First-principles data

[transition-state theory on RPBE//r2SCAN+rVV10] β-Si3N4(0001) with 6.0 NH2 and 6.0 NH per nm², etch step (*N)2(*NH)Si(OCH3) + HF(g) → (*N)2(*NH)SiF + CH3OH(g) (HF replacing OCH3), 1.50 nm² cell (remark: r2SCAN+rVV10 missed its lab check on barriers): log10 of the reaction rate per free site in s⁻¹ from the gas phase at 1 Torr and 25 °C = -24.2, log10 of the reaction rate per free site in s⁻¹ from the gas phase at 1 Torr and 250 °C = -12.8, log10 of the reaction rate per free site in s⁻¹ from the gas phase at 1 Torr and 600 °C = -6.7, log₁₀ of the surface reaction rate constant k (s⁻¹) from the adsorbed state at 25 °C = -19.0, log₁₀ of the surface reaction rate constant k (s⁻¹) from the adsorbed state at 250 °C = -5.5, log₁₀ of the surface reaction rate constant k (s⁻¹) from the adsorbed state at 600 °C = 1.7
[transition-state theory on HSE06-D3(BJ)//r2SCAN+rVV10 with a ωB97M-V cluster correction] chlorine-terminated Ge(111) surface, reaction SiCl2(g) + Cl* → SiCl3* (insertion in a surface bond) at a surface Ge atom, surface cell area 1.25 nm² (remark: not checked against measurements): log10 of the reaction rate per free site in s⁻¹ from the gas at 1 Torr and 300 °C = -2.3, log10 of the reaction rate per free site in s⁻¹ from the gas at 1 Torr and 400 °C = -1.8, log10 of the reaction rate per free site in s⁻¹ from the gas at 1 Torr and 500 °C = -1.4, log10 k (s⁻¹) for barrier crossing from the adsorbed state, 300 °C = 5.8, log10 k (s⁻¹) for barrier crossing from the adsorbed state, 400 °C = 6.6, log10 k (s⁻¹) for barrier crossing from the adsorbed state, 500 °C = 7.2
[transition-state theory on rev-vdW-DF2//r2SCAN+rVV10] uncovered Rh(111) surface, etch step NF3(g) → 2 F (each on 2 Rh) + F (on 3 Rh) + N (on 3 Rh) (NF3 breaking its N-F bond), surface unit cell of 0.99 nm² (remark: not checked against measurements; its electronic state is in doubt; r2SCAN+rVV10's magnetism here may be an artefact): log10 of the reaction rate per free site (s⁻¹) from the gas at 1 Torr and 600 °C = 4.2
[transition-state theory on rev-vdW-DF2//r2SCAN+rVV10] bilayer-stepped 4H-SiC(0001), otherwise H-saturated, reaction N2(g) → N2* (addition to dangling bonds; one N atom bonds to each site) at an atom of a step's edge and a top atom bonded to it (bare C and bare Si), surface cell area 2.62 nm² (remark: r2SCAN+rVV10 missed its lab check on barriers): log10 of the reaction rate per free site in s⁻¹ from the gas at 1 Torr and 1100 °C = -1.6, log10 of the reaction rate per free site in s⁻¹ from the gas at 1 Torr and 1350 °C = -1.0, log10 of the reaction rate per free site in s⁻¹ from the gas at 1 Torr and 1600 °C = -0.5
[transition-state theory on HSE06-D3(BJ)//r2SCAN+rVV10] amorphous SiO2 slab terminated with OH at an areal density of 4.1 nm⁻², etch step (*O)3SiCl + HCl(g) → (*O)2SiCl2 + *OH (HCl breaking the Si-O back bond), four-coordinate Si site, Si-O = 1.61/1.62/1.64 Å and Si-Cl = 2.04 Å in the initial state, 1.64 Å bond dissociates, 1.45 nm² periodic cell (remark: r2SCAN+rVV10 missed its lab check on barriers; one patch of a glass that a learned potential made; one site of one small amorphous model; the reference surface relaxed to a lower form; the surface is metastable, as it has a lower form): log10 of the reaction rate per free site in s⁻¹ from the gas phase at 1 Torr and 25 °C = -13.9, log10 of the reaction rate per free site in s⁻¹ from the gas phase at 1 Torr and 250 °C = -7.1, log10 of the reaction rate per free site in s⁻¹ from the gas phase at 1 Torr and 600 °C = -3.3, log₁₀ of the surface reaction rate constant k (s⁻¹) from the adsorbed state at 25 °C = -11.3, log₁₀ of the surface reaction rate constant k (s⁻¹) from the adsorbed state at 250 °C = -1.4, log₁₀ of the surface reaction rate constant k (s⁻¹) from the adsorbed state at 600 °C = 3.8
[transition-state theory on HSE06-D3(BJ)//r2SCAN+rVV10] otherwise H-covered Si0.5Ge0.5(001)-2×1, reaction SiH2Cl2(g) → SiH2Cl* + Cl* (dissociative adsorption) at the two atoms of one dimer (bare Si and bare Si), 2.46 nm² cell (remark: r2SCAN+rVV10 missed its lab check on barriers; one random arrangement of the alloy): log10 of the reaction rate per free site in s⁻¹ from the gas at 1 Torr and 400 °C = 4.0, log10 of the reaction rate per free site in s⁻¹ from the gas at 1 Torr and 600 °C = 3.5, log10 of the reaction rate per free site in s⁻¹ from the gas at 1 Torr and 800 °C = 3.1, log10 of the reaction rate per free site in s⁻¹ from the gas at 1 Torr and 1000 °C = 3.0, log10 k (s⁻¹) for barrier crossing from the adsorbed state, 400 °C = 10.9, log10 k (s⁻¹) for barrier crossing from the adsorbed state, 600 °C = 11.1
[transition-state theory on ωB97M-V//r2SCAN+rVV10] Si(100)-(2×1):H, one H per surface dimer atom, reaction Si-H* + SiHCl3 → Si-SiHCl2* + HCl (ligand exchange on a hydrogen-ended surface), surface cell area 1.18 nm² (remark: not checked against measurements): log10 of the reaction rate per free site in s⁻¹ from the gas at 1 Torr and 100 °C = -21.9, log10 of the reaction rate per free site in s⁻¹ from the gas at 1 Torr and 200 °C = -16.9, log10 of the reaction rate per free site in s⁻¹ from the gas at 1 Torr and 300 °C = -13.6, log10 of the reaction rate per free site in s⁻¹ from the gas at 1 Torr and 400 °C = -11.3, log10 k (s⁻¹) for barrier crossing from the adsorbed state, 100 °C = -15.0, log10 k (s⁻¹) for barrier crossing from the adsorbed state, 200 °C = -9.2
[transition-state theory on ωB97M-V//r2SCAN+rVV10] otherwise H-covered GaN(0001), reaction InCH3(g) + NH2* → NH(InH(CH3))* (insertion in a surface bond) at a surface Ga atom, H on three top atoms in four, a neighbouring Ga bears H, 1.05 nm² cell (remark: not checked against measurements; the surface rearranged as it relaxed): log10 of the reaction rate per free site in s⁻¹ from the gas at 1 Torr and 1100 °C = 0.3, log10 k (s⁻¹) for barrier crossing from the adsorbed state, 700 °C = -3.1, log10 k (s⁻¹) for barrier crossing from the adsorbed state, 900 °C = -0.3, log10 k (s⁻¹) for barrier crossing from the adsorbed state, 1100 °C = 1.7
[transition-state theory on HSE06-D3(BJ)//r2SCAN+rVV10] clean Si(001)-(2×1), reaction GeH4(g) → GeH3* + H* (dissociative adsorption; GeH3 goes to the P atom and H to the Si atom) at the two atoms of one dimer (bare Si and bare P), surface cell area 2.36 nm² (remark: r2SCAN+rVV10 missed its lab check on barriers; its electronic state is in doubt): log10 of the reaction rate per free site in s⁻¹ from the gas at 1 Torr and 400 °C = 1.7, log10 of the reaction rate per free site in s⁻¹ from the gas at 1 Torr and 600 °C = 2.0, log10 of the reaction rate per free site in s⁻¹ from the gas at 1 Torr and 800 °C = 2.3, log10 of the reaction rate per free site in s⁻¹ from the gas at 1 Torr and 1000 °C = 2.5
[transition-state theory on rev-vdW-DF2//r2SCAN+rVV10] AlN(10-10), with one OH on each top Al and one H on each top N, etch step *Al + *OH + HBr(g) → *Al-Br + H2O(g) (HBr turning OH into H2O), 0.93 nm² cell (remark: not checked against measurements; a barrierless path may exist; a higher saddle may lie on the way; the saddle covers only a later part of the step; the surface is metastable, as it has a lower form): log10 of the reaction rate per free site in s⁻¹ from the gas phase at 1 Torr and 25 °C = 0.3, log10 of the reaction rate per free site in s⁻¹ from the gas phase at 1 Torr and 250 °C = 0.9, log10 of the reaction rate per free site in s⁻¹ from the gas phase at 1 Torr and 600 °C = 1.3, decadic logarithm of the rate coefficient in s⁻¹ for passage over the barrier from the path's initial configuration at 25 °C = -0.6, decadic logarithm of the rate coefficient in s⁻¹ for passage over the barrier from the path's initial configuration at 250 °C = 5.2, decadic logarithm of the rate coefficient in s⁻¹ for passage over the barrier from the path's initial configuration at 600 °C = 8.3
[transition-state theory on r2SCAN+rVV10] clean a-HfO2, etch step *HfBr + HBr(g) → *HfBr-Br + H (on 1 O) (HBr splitting its H-Br bond; once the site has reacted with 1 HBr), surface unit cell of 1.19 nm² (remark: not checked against measurements; a barrierless path may exist; a lower path may exist; one patch of a glass that a learned potential made): log10 of the reaction rate per free site (s⁻¹) from the gas at 1 Torr and 250 °C = 0.6, log10 of the reaction rate per free site (s⁻¹) from the gas at 1 Torr and 600 °C = 1.1, log10 k (k in s⁻¹) at 25 °C, starting from the adsorbed state = -1.3, log10 k (k in s⁻¹) at 250 °C, starting from the adsorbed state = 4.2, log10 k (k in s⁻¹) at 600 °C, starting from the adsorbed state = 7.1